{"compound": "m-HfO₂(1̄11) surface with mixed hydroxylation, 2.3 bridging and 2.3 terminal OH per nm²", "system": "reaction O-SiH2(NEt2)* + H2O → O-SiH2(OH)* + HNEt2 (co-reactant's ligand exchange; following O-H* + SiH2(NEt2)2 → O-SiH2(NEt2)* + HNEt2; the grafted Si is bonded to one O of the surface), 1.31 nm² slab cell", "method": "ωB97M-V//r2SCAN+rVV10", "remark": "not checked against measurements", "binding energy before reaction (negative if bound) [eV]": -1.28, "energy of reaction between isolated reactants and isolated products [eV]": -0.38, "energy of reaction from isolated reactants to isolated products, at the best site identified [eV]": -0.52}
{"compound": "clean (111)A surface of InP with 2×2 reconstruction", "system": "reaction PH2C(CH3)3(g) → PHC(CH3)3* + H* (dissociative adsorption; PHC(CH3)3 goes to the In atom and H to the P atom) at two bonded surface atoms (bare In and bare P), 1.80 nm² slab cell", "method": "RPBE//r2SCAN+rVV10", "remark": "not checked against measurements", "binding energy before reaction (negative if bound) [eV]": -0.08, "reaction energy relative to the separated reactants [eV]": 0.02}